Computed values

Formula, Symmetry, System, Theory, Sb isomer shift relative to InSb [mm/s], Signed quadrupole coupling constant (QCC) of Sb [mm/s], Sb-site V_zz [×10²¹ V/m²], (V_xx − V_yy)/V_zz at the Sb site
Rh6Zn5Sb, "Immm, #71", 121Sb Mössbauer spectrum, r2SCAN, 3.53, 0.89, -2.03, 0.29
NbSb, "P213, #198", 121Sb Mössbauer spectrum, r2SCAN, 1.35, 3.82, -8.71, 0.00
Sr2Au3Ga4Sb, "P-4m2, #115", 121Sb Mössbauer spectrum, r2SCAN, -1.72, 9.62, -21.9, 0.00
La6Sn2SbSe3, "C2/m, #12", 121Sb Mössbauer spectrum, r2SCAN+rVV10, 1.16, -1.17, 2.66, 0.49
Ba6Pt3Sb, P21/m, 121Sb Mössbauer spectrum, r2SCAN, 0.95, 2.51, -5.72, 0.45
La2Ni9Sb, Cmmm, 121Sb Mössbauer spectrum, r2SCAN, 2.91, 2.27, -5.18, 0.88
RbGeSbTe3, P21/m, 121Sb Mössbauer spectrum, r2SCAN+rVV10, -7.00, -1.04, 2.38, 0.81
Ti2NiSb, P21/m, 121Sb Mössbauer spectrum, r2SCAN, 2.10, -0.97, 2.22, 0.94
KSnSbTe3, "P21/m, #11", 121Sb Mössbauer spectrum, r2SCAN+rVV10, -7.02, 1.22, -2.78, 0.69
BaSbSe3, "P21/c, #14", 121Sb Mössbauer spectrum, r2SCAN+rVV10, -4.38, -4.29, 9.79, 0.65
AmTiSbO6, "P312, #149", 121Sb Mössbauer spectrum, r2SCAN, 8.09, -0.98, 2.24, 0.06
Sn2Sb2Se5, P-3m1, 121Sb Mössbauer spectrum, r2SCAN+rVV10, -7.21, 1.15, -2.63, 0.00
Cs4CdSb2, "R-3m, #166", 121Sb Mössbauer spectrum, r2SCAN+rVV10, 0.43, -7.22, 16.5, 0.00
Li3SbS4, "I-42m, #121", 121Sb Mössbauer spectrum, r2SCAN, 2.70, -0.08, 0.187, 0.00
Fe2SnSb2, "C2/c, #15", 121Sb Mössbauer spectrum, r2SCAN, -0.41, -9.96, 22.7, 0.22
Ba2AlSbTe5, Cmc21, 121Sb Mössbauer spectrum, r2SCAN+rVV10, -6.71, 3.57, -8.15, 0.14